Simulation summary

PET-OMat-S (machine-learned potential) run on SnGe₄Si₉ [R3m, no. 160], neutral antisite Si on the Ge sublattice (Si_Ge) (next to 1 Si and 3 Sn), 42-atom cell, from the pure elements finished: ΔE_f = 0.00 eV
PBEsol+DMFT run on Pd₃NiCu₂ [P4/mmm, no. 123] finished: largest local d moment surviving at long times in the paramagnet = 0.893 μ_B, largest unscreened (instantaneous) d-shell local moment = 1.060 μ_B
GGA-PBEsol run on LaGa₆Al [P4/mmm, no. 123], Hg substituting for Ga (Hg_Ga) (next to 2 Al and 3 Ga), 1 in 24 finished: density of states within about 0.4 eV of the Fermi energy = 0.356 states/eV per atom
DFT-LDA run on ordered InTe₀.₅Se₀.₅ [Cm, no. 8], isolated sheet, 1 layer (remark: doubtful) finished: CBM depth below vacuum = 3.94 eV
TM run on Co₂Pd₃Mn₄ [C2/m, no. 12] finished: density of states within about 0.4 eV of the Fermi energy = 1.063 states/eV per atom, spin polarisation of the electronic states near the Fermi level = 21.52 %, largest atomic spin magnetic moment = 3.460 μ_B
r²SCAN run on AsP₅, Sb substituting for P (Sb_P) (site 2 of 5) in a sheet, 1 in 25 (remark: doubtful) finished: IP = 5.21 eV
HSE run on Sr2MnPt3Si4 [C222], Cu substituting for Pt (4-fold site), 1 in 9 finished: density of states within about 0.4 eV of the Fermi energy = 0.341 states/eV per atom, spin polarisation of the electronic states near the Fermi level = 5.26 %, total spin magnetic moment of the cell = 11.68 μ_B, largest atomic spin magnetic moment = 4.169 μ_B
PET-OMat-S (machine-learned potential) run on fluorite-type PtIn₂(311) surface, 5.8 Å film finished: surface formation energy = 0.90 J/m^2
BLYP run on KAuCl₄ (potassium tetrachloroaurate) [P2₁/c, no. 14], Mg substituting for Au (Mg_Au) (site 1 of 2), 1 in 4 finished: theoretical max. energy gap near E_F = 3.017 eV, theoretical E_gap (HOMO-LUMO) = 0.729 eV
HSE run on TiMoSi(001) surface [Pnma, no. 62], 16.1 Å film finished: theoretical E_g = 0.00 eV
GGA-PBEsol run on Ta₅Pd₂ [I4/mmm, no. 139], Sn substituting for Ta (Sn_Ta) (next to 5 Pd and 9 Ta), 1 in 25 finished: density of states within about 0.4 eV of the Fermi energy = 0.836 states/eV per atom
GGA-PBEsol run on Ba₄N₂HI [R3̄m, no. 166], Se substituting for I (Se_I), 1 in 4 (remark: doubtful: the moment doesn't fit the electron count, so bands are partly filled on this k-mesh) finished: theoretical max. energy gap near E_F = 0.927 eV, theoretical E_gap (HOMO-LUMO) = 0.000 eV
r²SCAN run on HfZrAg [I4mm], (100) surface, 6.4 Å film finished: average nearest-neighbor distance = 2.963 angstrom, z_max − z_min of the slab's atomic positions = 4.723 angstrom, shortest interatomic distance = 2.923 angstrom
DFT-LDA run on Mg₃PdIn(001) surface [C2/m, no. 12], 8.7 Å film finished: E_vac − E_F = 3.85 eV
HSE run on KRuO₃ [R3̄m, no. 166], Fe substituting for Ru (Fe_Ru), 1 in 8 (remark: doubtful: the cells may be in different spin or electronic states, so their differences needn't come from the stated change) finished: energy of substitution = -1.19 eV
MS0 run on Hf₃Se₂ [I4/mmm, no. 139], isolated sheet, 1 layer finished: theoretical E_g = 0.00 eV